formula & system & theory & remark & infrared intensity per cell for polarization perpendicular to the surface [km/mol] \\
\hline
amorphous SiO2 with 4.1 OH per nm² & band of the Si-O stretch of OH bonded to Si (mixed with the motion of the slab's own bonds; the lower in wavenumber of 2 such; one mode per cell) at the reacting site before the step O-H* + SiPh(OMe)3 → O-SiPh(OMe)2* + MeOH, 1.5 nm² cell & rev-vdW-DF2 & not checked against measurements; one small patch, and a learned potential made the glass; less sure, as it couples to atoms that were held & 1.5 \\
otherwise H-terminated Si(001)-2×1 & band of the bend of SiH bonded to three Si (2 modes per cell) at the reacting site after the step Si2H6(g) → Si2H5* + H* (at the two atoms of one dimer (bare Si and bare Si)), computational cell 2.4 nm² in area & rev-vdW-DF2 & not checked against measurements; the product may have lower forms & 0.4 \\